Calculated properties

Within DFT-PBEsol, Zn$_3$SnSe$_4$ (I-42m, No. 121) (remark: doubtful: the cell is unstable against strain in DFT) is found to have an elastic stiffness c11 of 68.12 GPa, an elastic stiffness c12 of 48.33 GPa, an elastic stiffness c13 of 47.83 GPa, an elastic stiffness c33 of 63.13 GPa and an elastic stiffness c44 of -23.40 GPa. Within r²SCAN+SOC, silver incorporated on the magnesium sublattice in MgTi$_3$C (Pm-3m, No. 221) (1 out of 7) (remark: doubtful: it includes the strain energy of another functional's geometry) is found to have a substitutional energy of -0.2 eV. Palladium incorporated on the gold sublattice (10-fold site) in Au$_2$CuSn (R3m, No. 160) (1 out of 16) was studied in DFT-PBEsol, where its average DOS within approximately ±0.4 eV of the Fermi level equals 0.351 states/eV per atom. a (110)-oriented Hf$_4$ZrRh surface (P4/mmm, No. 123) (slab thickness = 9.1 Å) was studied in rMS-RPBEl (remark: doubtful: it includes the strain energy of another functional's geometry), where its surface energy equals 1.6 J m-2. LaYGaAl (F-43m, No. 216) was studied in r²SCAN+SOC, where its average DOS within approximately ±0.4 eV of the Fermi level equals 0.426 states/eV per atom. The (10-11) surface of Pt3Cu2 (R-3m) (9.4 Å film) was studied in PET-MAD-S 1.6 (machine-learned potential), where its surface energy equals 2.1 J m-2. Within optB88-vdW, Se substituting for Te in VSiTe (P4/nmm) (1 in 8) (remark: doubtful: it includes the strain energy of another functional's geometry) is found to have a substitutional energy of -0.6 eV. Technetium incorporated on the manganese sublattice in Rb$_2$NaMnO$_4$ (P2$_1$/m, No. 11) (1 out of 4) was studied in DFT-HSE06 (remark: doubtful), where its computed widest band gap in the vicinity of the Fermi level equals 2.159 eV. A neutral Ni-on-Sc antisite in ScNiF5 (C2/c) (28-atom cell, from the pure elements) was studied in WC (remark: not the ground state; doubtful: it includes the strain energy of another functional's geometry), where its formation energy equals 10.0 eV. Mn substituting for Cu in CuAsSe2 (Pnma) (6.25% Mn) was studied in r²SCAN+D3(BJ), where its cell length a equals 6.159 Å, its b equals 3.862 Å, its c lattice constant equals 14.73 Å, its average distance from the dopant site to its 4 nearest neighbors equals 2.488 Å and its atomic volume change ΔΩ/Ω$_0$ equals 1.140 %. Within DFT-PBEsol, Co$_8$Pt (I4/mmm, No. 139) is found to have an enthalpy of formation of 0.0 eV atom⁻¹. Gallium incorporated on the indium sublattice (6-fold site) in LaPdIn$_4$ (P2$_1$/m, No. 11) (1 out of 16) was studied in HSE12s, where its average DOS within approximately ±0.4 eV of the Fermi level equals 0.307 states/eV per atom.